compound & symmetry & system & theory & result \\
\hline
monoclinic RhAgTe₄(100) surface & P2/m, no. 10 & film thickness 10.2 Å & DFT-PBEsol & WF 5.03 eV \\
tetragonal Hf₄ZrC₂N₃ & I4mm, no. 107 & - & DFT-PBEsol & formation energy per atom -1.55 eV per atom \\
rhombohedral InSnBr₃ & R-3, no. 148 & - & HLE17 & electron effective mass 0.93 mₑ \\
Ta2W5 & R-3m & - & r2SCAN+SOC & average DOS within approximately ±0.2 eV of the Fermi level 0.346 states/eV per atom \\